Simulation summary

We ran r²SCAN+rVV10 on a surface Ge atom (bonded to Si and 2 Ge, and to O of the adsorbate; 0.6 Å below the adsorbate-free surface's top heavy atom) beside intact adsorbed O2 on p(2×2) asymmetric-dimer phase of clean Si0.5Ge0.5(100) (adsorbed at an areal density of 0.82/nm²) (remark: one random arrangement of the alloy; at best metastable, as a reacted form is lower) and found that its d_Ge-Si is 2.36 Å, its minimum Ge–Ge bond length is 2.43 Å, its longest Ge–Ge bond length is 2.45 Å and its Ge–O(ads) bond length is 1.88 Å.